ZnCN2 (I-42d) / r²SCAN, of the electrons alone, at long wavelengths / birefringence 0.458 / refractive index 1.873
ScTaS4 (P2/m) / r²SCAN, of the electrons alone, at long wavelengths / birefringence 1.254 / refractive index 3.296
PI3 (P63) / r²SCAN, of the electrons alone / birefringence 0.265 / refractive index 2.275
full-Heusler TlNa2Sb / HSE06, of the electrons alone, at long wavelengths / birefringence 0.000 / refractive index 5.170
BeLiF3 (P-421c) / r²SCAN, of the electrons alone, at long wavelengths / birefringence 0.015 / refractive index 1.265 [observed: BeLiF3 (phase not stated): refractive index 1.35]
YB3O6 (Pca21) / r²SCAN, of the electrons alone, at long wavelengths / birefringence 0.033 / refractive index 1.840
RbBF4 (I41/amd) / r²SCAN, of the electrons alone, at long wavelengths / birefringence 0.002 / refractive index 1.373 [observed: RbBF4 (Pnma): refractive index 1.333 (at 589 nm)]
YNaFr2F6 (Fm-3m) / HSE06, of the electrons alone, at long wavelengths / birefringence 0.000 / refractive index 1.500
TaTlI2Cl6 (P-1) / r²SCAN, of the electrons alone, at long wavelengths / birefringence 0.363 / refractive index 2.085
LaLiS2 (P3m1) / r²SCAN, of the electrons alone, at long wavelengths / birefringence 0.292 / refractive index 2.152
Ni2KS3 (P-3m1) / r²SCAN, of the electrons alone, at long wavelengths / birefringence 1.743
AgGeBr3 (R3c) / r²SCAN, of the electrons alone, at long wavelengths / birefringence 0.024 / refractive index 2.341
Al2InNaTe4 (I422) / r²SCAN, of the electrons alone / birefringence 0.069 / refractive index 3.045
Y2BaSe4 (Pnma) / r²SCAN, of the electrons alone, at long wavelengths / birefringence 0.072 / refractive index 2.485
Al2TlLiTe4 (I422) / r²SCAN, of the electrons alone / birefringence 0.097 / refractive index 2.947
cubic K2SiF6 (Fm-3m) / r²SCAN, of the electrons alone, at long wavelengths / birefringence 0.000 / refractive index 1.376 [observed: refractive index 1.347 (hieratite, cubic, at 589 nm)]